First-principles data

Ni3PtCo3Fe (space group No. 115) / DFT-PBEsol / lattice constant a: 3.554 Å / c: 7.063 Å / mass density: 11.24 g cm⁻³ / avg. NN distance r_NN: 2.472 Å / average nearest-neighbor distance around Fe (CN = 12): 2.477 Å
NiPtCoFe (space group No. 47) / DFT-PBEsol / lattice constant a: 3.588 Å / b-axis length: 3.610 Å / c: 3.687 Å